According to PBEsol, monoclinic MgHf2In3 in P2/m, No. 10 has a DOS near E_F (about ±0.4 eV) of 0.393 states/eV per atom.
At the r²SCAN level, WC-type tantalum nitride shows a DOS near E_F (about ±0.4 eV) of 0.039 states/eV per atom and a max. Γ phonon freq. (computed cell) of 597.0 cm^-1.
According to PBEsol+SOC, orthorhombic ScCoIr2B2 in Cccm, No. 66 ((010)-plane biaxial strain: +2%) has a DOS near E_F (about ±0.4 eV) of 0.486 states/eV per atom.
At the WC level, monoclinic Ta2NbRu6Pt3 in C2/m, No. 12 (external pressure of 4 GPa) shows a DOS near E_F (about ±0.4 eV) of 0.729 states/eV per atom.
At the LAK level, orthorhombic HfW2TiO8 in Imm2, No. 44 shows a DOS near E_F (about ±0.4 eV) of 0.345 states/eV per atom.
At the TM level, trigonal GeSi5C5Sn in P3m1, No. 156 shows a DOS near E_F (about ±0.4 eV) of 0.126 states/eV per atom.
According to HISS, monoclinic TaHfSe4 in P2/m, No. 10 has a DOS near E_F (about ±0.4 eV) of 0.289 states/eV per atom.
At the rev-vdW-DF2 level, Nb2Mo2SSe7 in P3m1 shows a DOS near E_F (about ±0.4 eV) of 0.407 states/eV per atom.
According to rVV10, trigonal Pt5S3Se5Te2 in P3m1, No. 156 ((0001)-plane biaxial strain: -3%) has a DOS near E_F (about ±0.4 eV) of 0.308 states/eV per atom, a strain-induced change in total energy of 18.96 meV/atom and an average in-plane stress (tensile positive) of -4.625 GPa.
At the LDA level, orthorhombic LaPdInGa2 in F222, No. 22 shows a DOS near E_F (about ±0.4 eV) of 0.484 states/eV per atom.
At the TPSS level, SrCa3Rh6Mg2 in R3m (remark: doubtful: the average over energy may be far from the value at the Fermi level itself, and can even change the other way) shows a DOS near E_F (about ±0.4 eV) of 0.905 states/eV per atom.
According to BEEF-vdW, MgHfCuIn in Imm2 has a DOS near E_F (about ±0.4 eV) of 0.420 states/eV per atom.